Crystal, Case, Theory, Remark, ²⁹Si isotropic hyperfine coupling constant [MHz], ²⁹Si anisotropic hyperfine parameter b (with A∥ = a + 2b) [MHz]
4H-SiC, "Ca(Si), 4H polytype, charge 0, spin 1, on the quasi-cubic site of Si, about Cs symmetry, nucleus: Si with 4 C at 1.86 to 1.91 Å, 1.86 Å from the atom with the most spin, mean of 4 alike", PBEsol on HSE06 geometries, the isotropic part lacks core polarization, 8.50, 0.18
zinc-blende SiGe, "Cr(Si), an ordered alloy, charge 0, spin 1, about Td symmetry, nucleus: Si with 4 Ge at 2.40 Å, 7.86 Å from the atom with the most spin, mean of 12 alike", PBEsol on HSE06 geometries, may be spin-contaminated; the isotropic part lacks core polarization, 1.23, 0.45
alpha-quartz SiO2, "(Zr(Si)–C(O)) defect complex, charge +1, spin 1/2, about C1 symmetry, nucleus: Si with 3 O at 1.60 to 1.72 Å and 1 C at 1.82 Å, 1.82 Å from the atom with the most spin", DD-PBE0 on HSE06 geometries, "a lower, rearranged state exists; the isotropic part lacks core polarization", 31.5, -3.72
Si, "(Cr(i)–In(Si)) defect complex, charge +1, spin 2, about Cs symmetry, nucleus: Si with 4 Si at 2.33 to 2.36 Å, 4.89 Å from the atom with the most spin", hybrid DFT (HSE06), the isotropic part lacks core polarization, -6.90, -0.67
zircon-type HfSiO4, "(F(O)–B(Si)) defect complex, charge +1, spin 1/2, about Cs symmetry, nucleus: Si with 4 O at 1.62 to 1.63 Å, 3.2 Å from the atom with the most spin", PBEsol on HSE06 geometries, the isotropic part lacks core polarization, 2.62, -0.22
β-Si3N4, "Cd(Si), charge -1, spin 1/2, about Cs symmetry, nucleus: Si with 4 N at 1.72 to 1.73 Å, 1.73 Å from the atom with the most spin, the lower in isotropic coupling's size of 2 such", r2SCAN on HSE06 geometries, the isotropic part lacks core polarization, 27.4, 0.53
sinoite (Si2N2O), "Cr(Si), charge +1, spin 1/2, about C1 symmetry, nucleus: Si with 1 O at 1.61 Å and 3 N at 1.71 to 1.76 Å, 3.07 Å from the atom with the most spin", DD-PBE0 on HSE06 geometries, the isotropic part lacks core polarization, -11.9, -0.96
AlN, "(Ti(Al)–Si(Al)) defect complex, charge 0, spin 1, about C1 symmetry, nucleus: Si with 4 N at 1.72 to 1.79 Å, part of the defect, 3.17 Å from the atom with the most spin", DD-PBE0 on HSE06 geometries, the isotropic part lacks core polarization, -18.2, -0.66
c-BN, "(H(i)–Si(B)) defect complex, charge +1, spin 1/2, about C3v symmetry, nucleus: Si with 1 H at 1.63 Å and 4 N at 1.70 Å, part of the defect, 1.63 Å from the atom with the most spin", hybrid DFT (HSE06), this charge is never the stable one; the isotropic part lacks core polarization, 19.7, -8.22